gas-phase protolysis Ir(CH2CHCHCH2)Cp + HI → Ir(CH2CHCHCH2)I + CpH
functional: ωB97X-D3(BJ)
r_Ir–I (new bond in product 1): 2.52 Å
Mayer bond index for the Ir-I bond formed in the first product: 1.02
net atomic charge of Ir in the first product by Hirshfeld partitioning: 0.11 e
d(H–C) of the new bond in the second product: 1.11 Å
Mayer bond order between the newly bonded H and C atoms in the second product: 0.92